Calculated properties

## YAgSe2 [P212121]
r2SCAN results
volume: 24.9 Å³ per atom